the reaction Ir(C2H4)(acac)* → Ir(acac)* + C2H4* on Ir(100) (acac: acetylacetonate) was studied in harmonic transition-state theory on r²SCAN+rVV10//rev-vdW-DF2 (remark: the same calculation in rev-vdW-DF2 missed its lab check on barriers), where its base-10 logarithm of the forward reaction rate constant in s⁻¹ at 200 °C equals -0.6, its base-10 logarithm of the forward reaction rate constant in s⁻¹ at 300 °C equals 1.7, its base-10 logarithm of the forward reaction rate constant in s⁻¹ at 400 °C equals 3.4 and its log10 of the reverse rate constant in s⁻¹ at 300 °C, per site at unit coverages equals 1.9.

the reaction Mo(PhEt)2* + O* → Mo(PhEt)* + cyclo[C(CH2CH3)(O)CHCHCHCHCH]* on Mo(321) precovered with 7.8 O per nm² (1.67 nm² cell, PhEt: ethylbenzene) was studied in harmonic transition-state theory on RPBE//rev-vdW-DF2 (remark: a pose with a barely broken bond is lower; an adsorbate's ring lies on the surface, and has nearly left its metal; an adsorbed state may be short-lived; the layer rearranges into a higher form than its reference, and a lower one may exist; the barrier may be far too high, as the path may not begin at the reactant's lowest pose; the path may rise further; the barrier may be too low, as DFT didn't follow the whole path; a lower path may have been missed; only an estimate, as no saddle converged; may be too fast, as any rise to the separated fragments isn't counted), where its lg(k_f/s⁻¹) at 200 °C, site-normalised, unit coverages equals -32.4, its lg(k_f/s⁻¹) at 300 °C, site-normalised, unit coverages equals -24.9 and its lg(k_f/s⁻¹) at 400 °C, site-normalised, unit coverages equals -19.6.

*CH3C(O)2CHC(CH2)O + *O → *CH3C(O)2CHC(CH)O + *OH on Rh(100) was studied in harmonic transition-state theory on optB88-vdW//rev-vdW-DF2 (remark: the same calculation in rev-vdW-DF2 missed its lab check on barriers), where its lg(k_f/s⁻¹) at 200 °C, site-normalised, unit coverages equals -0.9, its lg(k_f/s⁻¹) at 300 °C, site-normalised, unit coverages equals 1.5, its lg(k_f/s⁻¹) at 400 °C, site-normalised, unit coverages equals 3.2 and its log10 of the reverse rate constant in s⁻¹ at 300 °C, per site at unit coverages equals 3.9.

Within harmonic transition-state theory on r²SCAN+rVV10//rev-vdW-DF2, the reaction Ru(hfac)2(CO)2* → Ru(hfac)2(CO)* + CO* on Ru(0001) precovered with 0.6 hfac per nm² (1.59 nm² cell, hfac: hexafluoroacetylacetonate) (remark: the same calculation in rev-vdW-DF2 missed its lab check on clean surfaces' barriers; an adsorbed state may be short-lived; may be too fast, as any rise to the separated fragments isn't counted) is found to have a base-10 logarithm of the forward reaction rate constant in s⁻¹ at 200 °C of 8.8, a base-10 logarithm of the forward reaction rate constant in s⁻¹ at 300 °C of 9.7 and a base-10 logarithm of the forward reaction rate constant in s⁻¹ at 400 °C of 10.3.

the surface reaction CCCHC(CF)O* → CCCHC(C)O* + F* over θ-CuAl2(101) (Al/Cu termination) was studied in harmonic transition-state theory on r²SCAN+rVV10//rev-vdW-DF2 (remark: the same calculation in rev-vdW-DF2 missed its lab check on barriers; the surface itself rearranges), where its base-10 logarithm of the forward reaction rate constant in s⁻¹ at 200 °C equals 4.0, its base-10 logarithm of the forward reaction rate constant in s⁻¹ at 300 °C equals 5.5, its base-10 logarithm of the forward reaction rate constant in s⁻¹ at 400 °C equals 6.5 and its log10 of the reverse rate constant in s⁻¹ at 300 °C, per site at unit coverages equals -13.5.